We ran DFT (r2SCAN) on Mg substituting for Si neighboring S substituting for C in 4H-SiC (4H polytype, charge +1, C3v symmetry, atom: the defect's Mg, with 4 C and 1 S as neighbours) (remark: a nearby empty level may soften the modes too much) and found that its Einstein frequency along the stiffest axis (all other atoms fixed) is 438 cm⁻¹, its middle principal Einstein frequency of the atom with the rest of the lattice held fixed is 393 cm⁻¹ and its Einstein-oscillator wavenumber ν̃_E for one atom vibrating along its axis of smallest force constant in an otherwise rigid lattice is 338 cm⁻¹.

When S on Ge's site next to interstitial F in diamond-cubic Ge (space group Fd-3m) (at the measured lattice, charge +1, C3v symmetry, atom: the defect's S, with 4 Ge as neighbours) is calculated with DFT (r2SCAN) (remark: the cell may be too small), the Einstein frequency along the stiffest axis (all other atoms fixed) is 238 cm⁻¹, the middle principal Einstein frequency of the atom with the rest of the lattice held fixed is 237 cm⁻¹ and the Einstein-oscillator wavenumber ν̃_E for one atom vibrating along its axis of smallest force constant in an otherwise rigid lattice is 199 cm⁻¹.

When Be on Ga's site next to Si on In's site in CuAu-I ordered InGaAs2 (space group P-4m2) (In and Ga in alternate (001) planes (the real alloy is mostly random), charge 0, C1 symmetry, atom: the defect's Be, with 4 As as neighbours) is calculated with DFT (r2SCAN), the Einstein frequency along the stiffest axis (all other atoms fixed) is 438 cm⁻¹, the middle principal Einstein frequency of the atom with the rest of the lattice held fixed is 411 cm⁻¹ and the Einstein-oscillator wavenumber ν̃_E for one atom vibrating along its axis of smallest force constant in an otherwise rigid lattice is 354 cm⁻¹.

When N substituting for O in monoclinic ZrO2 (space group P21/c) (charge +2, at a 3-fold site of O, C1 symmetry, atom: the defect's N, with 1 O and 2 Zr as neighbours) is calculated with DFT (r2SCAN), the Einstein frequency along the stiffest axis (all other atoms fixed) is 773 cm⁻¹, the middle principal Einstein frequency of the atom with the rest of the lattice held fixed is 564 cm⁻¹ and the Einstein-oscillator wavenumber ν̃_E for one atom vibrating along its axis of smallest force constant in an otherwise rigid lattice is 328 cm⁻¹.